First-principles data

| Crystal | Symmetry | Case | Theory | Remark | Result |
|---|---|---|---|---|---|
| the gas-phase reaction Ta(NEt)Cl3 → Ta(NEt)Cl2 + Cl | - | - | PBE0-D3(BJ) | - | bond dissociation enthalpy at 298 K 472.4 kJ/mol; reaction entropy at 298 K and 1 bar 142 J/(mol K) |
| F interstitial in amorphous In-Ga-Zn-O (In:Ga:Zn = 4:1:1) | - | charge -1, as a fluoride ion, with F bonded to In at 2.13 Å, In at 2.17 Å | r2SCAN | a learned potential made the glass | highest harmonic wavenumber of the defect's atoms, with the host held 380 cm-1; Bader charge of that F -0.80 e |
| elementary step *CH2N → *HCN + *H on tetragonal-phase MoSi2(110) with mixed Mo/Si termination | - | - | rev-vdW-DF2 | not checked against measurements | reaction energy (each species adsorbed separately) 0.31 eV |
| NiSi2 (nickel disilicide) | Fm-3m | random substitution of nickel by silicon, 12.1 per 100 lattice sites, or 36% of the Ni sites | PBEsol | the lattice partly rebuilt itself on relaxing; a cell changed shape, which a film might not allow | density of states at the Fermi level 0.31 states/(eV atom) |
| NO on Co/Si-terminated CoSi(100) | - | - | RPBE//rev-vdW-DF2 | the same calculation in rev-vdW-DF2 missed its lab check on binding energies | harmonic free energy of adsorption at 10 Pa (200 °C) -0.89 eV; harmonic free energy of adsorption at 10 Pa (300 °C) -0.66 eV; harmonic free energy of adsorption at 10 Pa (400 °C) -0.43 eV |
| Mo (single atom) / free-standing pristine 1L 1T-PtS2 | - | - | r2SCAN+rVV10 | not checked against measurements; a trap on the path costs more to leave | barrier to pass through the sheet from where it lands 0.00 eV |
| single W atom on free-standing monolayer 1H-MoSe2 with one Se of the top layer substituted by O | - | where it lands from below | r2SCAN+rVV10 | this method missed its lab check | height above the sheet's mid-plane -3.16 Å |
| underdense amorphous InGaZnO4 of density 5.24 g/cm³ | - | O atom (bonded to 3 In at 2.09 to 2.21 Å), defect-free, quenched sample 3 | HSE06 on r2SCAN geometries | such values missed their lab check; a learned potential made the glass | quadrupole coupling C_Q of ¹⁷O 6.14 MHz |
| free-standing Hf0.5Zr0.5O2 slab (parent phase: polar orthorhombic Pca21, orientation: (011), cation layers: 8) | - | polar axis c, Hf and Zr in alternate planes, with 1 × (O replaced by N on the positive face and O replaced by F on the negative face) per 37 Å² cell | r2SCAN+rVV10 | not checked against measurements; the k-mesh can miss a band edge | ionisation energy (polarization's positive face) 5.94 eV; ionisation energy (polarization's negative face) 6.12 eV; electron affinity (polarization's positive face) 2.06 eV; electron affinity (polarization's negative face) 2.24 eV; calculated band gap (counting any surface states) 3.88 eV |
| isolated slab with 5 metal-atom layers built from bulk P21/c HfO2 in the (-111) orientation | - | at +3% biaxial strain, bare | one-shot HSE06 on r2SCAN+rVV10 orbitals and geometries | this method missed its lab check; the k-mesh can miss a band edge | ionisation energy (from the bulk band edge, mean of both faces) 7.83 eV |
| an N vacancy near the interface of SiO2 on the polar faces of GaN | - | 1.3 Å into the GaN from interface 1, the Ga face, (0001), of GaN against SiO2, at a site bonded to 4 Ga, Fermi level at the VBM of GaN, against N2 molecules | HISS | one site in one model; the defect moves or rebonds away from this site; includes a wider rearrangement of the stack; not converged with the cell's size; not checked against measurements | formation energy (charge +3) -4.47 eV; formation energy (charge +2) -2.04 eV |
| dissociation of adsorbed CH2N into adsorbed CH2 and N on Mo/N-terminated β-Mo2N(001) | - | - | rev-vdW-DF2 | not checked against measurements | reaction energy (each species adsorbed separately) -0.35 eV |